compound	case	theory	remark	relative enthalpy at 298 K (vs. separated reactants) [kJ/mol]
reactant complex of the gas-phase ligand exchange Nb((CH3)3CN)(N(CH3)2)3 + Al(CH3)3 → Nb((CH3)3CN)(N(CH3)2)2(CH3) + Al(N(CH3)2)(CH3)2	spin singlet	ωB97M-V//ωB97X-D3(BJ)	not checked against measurements	-105.6